Computed values

Q: What does WC give for WNbSe4 (P-6m2)?
A: The DOS near EF (about ±0.4 eV) is 0.412 states/eV per atom.

Q: What does PBE give for an Au_Hg center in HgCu3C (R-3m) (substituted fraction x = 1/7)?
A: The DOS near EF (about ±0.4 eV) is 0.312 states/eV per atom.

Q: What does r2SCAN give for MoNbTi2Zr4Si8 (Cm)?
A: The DOS near EF (about ±0.4 eV) is 0.445 states/eV per atom.

Task: estimate the rev-vdW-DF2 result for Ga3AlSr (I-4m2).
Answer: DOS near EF (about ±0.4 eV) 0.273 states/eV per atom

Task: estimate the r2SCAN result for substitutional vanadium on the hafnium site in ordered Hf0.5Ti0.5N (P4/mmm) (substituted fraction x = 1/8).
Answer: DOS near EF (about ±0.4 eV) 0.390 states/eV per atom

Q: What does r2SCAN give for a Cu_Ni center (site 2 of 3) in NiFeB (Amm2) (substituted fraction x = 1/8)?
A: The DOS near EF (about ±0.4 eV) is 0.558 states/eV per atom, the degree of spin polarisation around EF is -51.28 %, the total magnetization of the cell is 20.59 μ_B and the largest single-site spin moment (m_max) is 2.578 μ_B.

Q: What does r2SCAN give for a neutral W_Ti center in W2TiB6 (R-3m) (36 atoms per supercell)?
A: The DOS near EF (about ±0.4 eV) is 0.369 states/eV per atom.

Task: estimate the LAK result for a neutral Va_Al center (5-fold site) in Al4Sr (I4/mmm) (25 atoms per supercell).
Answer: DOS near EF (about ±0.4 eV) 0.280 states/eV per atom

Task: estimate the PBE result for W2MoTa2HfC6 (Pm).
Answer: DOS near EF (about ±0.4 eV) 0.378 states/eV per atom

Q: What does LDA give for a neutral Va_Al center in AlCu3 (Pmmn) (32 atoms per supercell)?
A: The DOS near EF (about ±0.4 eV) is 0.306 states/eV per atom.

Task: estimate the PBE result for ordered Mg0.2Cd0.8O (C2/m).
Answer: DOS near EF (about ±0.4 eV) 0.021 states/eV per atom

Q: What does PBE give for ZrN (P6_3/mmc)?
A: The DOS near EF (about ±0.4 eV) is 0.273 states/eV per atom.

Q: What does AM05 give for a S_N center (site 2 of 3) in Zr6CN5 (P-3m1) (20% S substitution)?
A: The DOS near EF (about ±0.4 eV) is 0.349 states/eV per atom.

Q: What does LDA (VWN) give for rock-salt HfN?
A: The DOS near EF (about ±0.4 eV) is 0.308 states/eV per atom.

Task: estimate the SCAN result for a Hf_Ti center in Cr3Si-type PtTi3 (substituted fraction x = 1/24).
Answer: DOS near EF (about ±0.4 eV) 1.057 states/eV per atom

Q: What does PBEsol give for Ir3Li (Imm2)?
A: The DOS near EF (about ±0.4 eV) is 0.692 states/eV per atom.

Task: estimate the PBE+D3(BJ) result for ordered PtS0.5Se1.5 (P3m1).
Answer: DOS near EF (about ±0.4 eV) 0.232 states/eV per atom

Q: What does r2SCAN give for Pt6SiGe2 (P-6)?
A: The DOS near EF (about ±0.4 eV) is 0.197 states/eV per atom.

Q: What does revPBE give for AlGa3N3P (P3m1)?
A: The DOS near EF (about ±0.4 eV) is 0.061 states/eV per atom.

Q: What does PBEsol give for a Sn_Sb center (site 4 of 5) in Ga4In2AsSb5 (Pm) (20% Sn substitution)?
A: The DOS near EF (about ±0.4 eV) is 0.161 states/eV per atom.

Q: What does PBEsol give for Co substituting for Ni in hexagonal NiSe (P63/mmc) (1 in 16)?
A: The DOS near EF (about ±0.4 eV) is 0.706 states/eV per atom.

Q: What does PBEsol give for Pt substituting for Pd in PdSe2 (Pa-3) (1 in 8)?
A: The DOS near EF (about ±0.4 eV) is 0.571 states/eV per atom.

Task: estimate the optB88-vdW result for a neutral Va_Se center (next to 3 Ta) in MoTaS2Se2 (R3m) (24 atoms per supercell).
Answer: DOS near EF (about ±0.4 eV) 0.206 states/eV per atom

Q: What does PBE give for an As_Ge center (site 1 of 2) in SnSi4C3Ge2 (R3m) (substituted fraction x = 1/8)?
A: The DOS near EF (about ±0.4 eV) is 0.146 states/eV per atom.